Simulation summary

According to DFT-r2SCAN, Al2Lu3NSc3 (Fmm2) has a heat of formation of -0.70 eV/atom.
According to BEEF-vdW, Sr3Lu4O9 (R32) (remark: doubtful: it includes the strain energy of another functional's geometry) has a heat of formation of -3.29 eV/atom.
At the DFT-HSE06 level, Ag5Lu (C2/m) shows a heat of formation of -0.11 eV/atom.
At the r2SCAN+D3(BJ) level, AsIn5NP3 (Cm) shows a heat of formation of -0.24 eV/atom.
At the DFT-HSE06 level, Ba3O9Ru2Zr (P63/mmc) (remark: doubtful: the run may have ended in a false, metastable or unconverged electronic or spin state) shows a heat of formation of -2.33 eV/atom.
At the DFT-PBEsol level, Ti3Ru4Al (I4/mmm) shows a heat of formation of -0.78 eV/atom.
According to DFT-r2SCAN, CoNiTiZn (I-4m2) has a heat of formation of -0.33 eV/atom.
At the DFT (LDA) level, a freestanding sheet of HfS6Sn2 (P-31m) (1 layer) (remark: doubtful: it includes the strain energy of another functional's geometry) shows a heat of formation of -0.82 eV/atom.
According to DFT-PBEsol, AgFrLi2S2 (C2/m) has a heat of formation of -0.81 eV/atom.
At the DFT-HSE06 level, Mg3CuAl3Ge2 (P-62m) shows a heat of formation of -0.18 eV/atom.
At the r2SCAN+SOC level, Cd2Hg2S5Zn (I-4m2) (remark: doubtful: it includes the strain energy of another functional's geometry) shows a heat of formation of -0.62 eV/atom.
At the DFT-PBEsol level, Ag8Ce3In4Y (Pm-3m) shows a heat of formation of -0.30 eV/atom.